Q: What does LDA give for Au<sub>2</sub>PbSn<sub>3</sub> in P-4m2, tetragonal (remark: doubtful: the k-mesh, or the interpolation on it, may be too coarse)?
A: The DOS within ~0.4 eV of E<sub>F</sub> is 0.577 states/eV per atom.

Task: estimate the AM05 result for L10 MnNi in P4/mmm, tetragonal.
Answer: DOS within ~0.4 eV of E<sub>F</sub> 1.011 states/eV per atom and largest on-site spin moment 2.981 μB

Task: estimate the r²SCAN result for MgPd<sub>2</sub>Si<sub>2</sub> in Cmcm, orthorhombic.
Answer: DOS within ~0.4 eV of E<sub>F</sub> 0.281 states/eV per atom

Task: estimate the SOGGA result for Al<sub>4</sub>Co<sub>10</sub>NiPt in Imm2, orthorhombic (ε_[100] = -4.5%, uniaxial).
Answer: DOS within ~0.4 eV of E<sub>F</sub> 1.163 states/eV per atom, spin polarisation near the Fermi level -61.00 % and largest on-site spin moment 1.393 μB

Q: What does r²SCAN give for NbRu<sub>4</sub>Ta in P-3m1, trigonal?
A: The DOS within ~0.4 eV of E<sub>F</sub> is 0.957 states/eV per atom.

Task: estimate the HSE06 result for Ge<sub>4</sub>Ni<sub>3</sub>PtRh<sub>4</sub> in P-43m, cubic (pressurized to 12 GPa).
Answer: DOS within ~0.4 eV of E<sub>F</sub> 0.326 states/eV per atom

Task: estimate the PBEsol result for CrPd9Ag2 in P4/mmm (spins alternating (100) planes).
Answer: DOS within ~0.4 eV of E<sub>F</sub> 1.139 states/eV per atom, largest on-site spin moment 2.750 μB and ΔE vs. ferromagnetic start -6.09 meV per Cr atom

Task: estimate the vdW-DF-cx result for As<sub>3</sub>GaIn<sub>2</sub> in C2/m, monoclinic (+2% biaxial strain parallel to (001), zero out-of-plane strain).
Answer: DOS within ~0.4 eV of E<sub>F</sub> 0.329 states/eV per atom